Simulation summary

* C3 Si1 Zr8 (space group R$\bar{3}$m): DFT-PBEsol volume 18.3 A^3/atom
* Au1 Ti2 Zr2 (space group Cmmm): DFT-HSE06 formation energy -0.14 eV atom⁻¹
* Co7 Cr1 (space group P4/mmm): DFT-r2SCAN density of states within about 0.2 eV of the Fermi energy 0.870 states/eV per atom, spin polarization P close to the Fermi level 4.27 %, maximum local spin moment 2.564 Bohr magnetons
* Hf1 Pt1 Sn1 Te6 (space group Cm): sX-LDA computed E$_g$^dir 0.599 eV
* Sb2 Se2 Te1 (space group R3m), +1.5% shear strain between [11-20] and [1-100]: B1WC computed band-gap energy 0.84 eV
* Ca1 Hf1 Nb1 O6 Pb1 (space group P4/nmm): DFT-r2SCAN computed band-gap energy 0.00 eV
* Al1 Ir1 Zr1 (space group P$\bar{6}$2m), on the lattice of ZrIrSn: r2SCAN+SOC density of states within about 0.2 eV of the Fermi energy 0.601 states/eV per atom
* Pb4SnS4Te (space group I4mm), +0.5% uniaxial strain along [100]: DFT-r2SCAN computed E$_g$^dir 0.754 eV
* Lu2C (space group R-3m): HISS computed band-gap energy 0.00 eV
* chalcopyrite ZnSnP$_2$, +2% biaxial strain in the (001) plane, other dimensions held: DFT-HSE06 computed band-gap energy 1.45 eV; vs experiment: ZnSnP2 (chalcopyrite, I-42d): band gap 1.45 eV (300 K, direct, undoped)
* Al2 Co3 Zr1 (space group P4/mmm): DFT-r2SCAN C33 307.9 GPa, C44 88.23 GPa, polycrystalline Poisson's ratio ν (Hill average) 0.274, longitudinal sound velocity v$_l$ (polycrystalline) 6.642 km/s, polycrystalline transverse sound velocity 3.705 km/s, Debye temperature Θ$_D$ from the average sound velocity 525.6 K
* Ag1 Ba1 Ge1 Na1 S4 (space group I$\bar{4}$): DFT-PBEsol (remark: without LO-TO splitting) highest Γ-point phonon frequency 377 1/cm